RuCu4Ag4 [I4/mmm]
functional: r2SCAN+rVV10
remark: doubtful: it includes the strain energy of another functional's geometry
ΔH_f: 0.30 eV per atom

NiCaO2 [P4/mmm], 12 GPa
functional: PBEsol+SOC
DOS near E_F (about ±0.2 eV): 0.584 states/eV per atom
largest local spin magnetic moment μ_spin: 0.306 μB
maximum absolute site-resolved orbital moment m_orb: 0.044 μB